DFT results

HSE06 run on Ta3NbW2Ag2 (Pmm2), at 12 GPa finished: DOS near EF (about ±0.2 eV) = 0.678 states/eV per atom
HSE06 run on Ba2CaNbS6 (C2/m), at 4 GPa finished: DOS near EF (about ±0.2 eV) = 0.255 states/eV per atom
LDA run on Ta2WSiC4 (P3m1) finished: DOS near EF (about ±0.2 eV) = 0.493 states/eV per atom
PBEsol run on Rb3RhO4 (I4/mmm) finished: DOS near EF (about ±0.2 eV) = 0.544 states/eV per atom, spin polarisation in the vicinity of the Fermi level = 98.91 %, largest on-site spin moment = 0.902 μ_B
BEEF-vdW run on RhCuAl3 (I4mm) finished: DOS near EF (about ±0.2 eV) = 0.394 states/eV per atom
r2SCAN-L run on Zr2S (P63/mmc) finished: DOS near EF (about ±0.2 eV) = 0.424 states/eV per atom
mBEEF run on LaAgC (P4/nmm) finished: DOS near EF (about ±0.2 eV) = 0.484 states/eV per atom
r2SCAN run on TiCo4Al3 (P4/mmm), -2.4% equibiaxial strain in (110) finished: DOS near EF (about ±0.2 eV) = 0.621 states/eV per atom, E_strained − E_unstrained = 18.21 meV per atom, average of the two in-plane principal stresses (tension taken as positive) = -10.39 GPa